Simulation summary

Calculations on the (112) facet of TaW2Pd [#131] with r2SCAN yield a surface formation energy of 2.62 J/m².

Calculations on the (0001) facet of YCuAl [#189] with r2SCAN yield a surface formation energy of 1.58 J/m².

Calculations on the (115) facet of La2Pb5Sn3 [#123] with r2SCAN yield an electron work function of 3.60 eV.

With r2SCAN+U+rVV10, we obtain for Ba3Ti2O6(O2) [#8] a theoretical energy gap of 2.16 eV.